{"compound": "Sr2BiNbO6", "space_group": "C2/m", "method": "MACE-MPA-0 (machine-learned potential)", "bulk modulus [GPa]": 123}
{"compound": "TiNb3B4", "space_group": "Pmm2", "method": "DFT-PBEsol", "bulk modulus [GPa]": 264}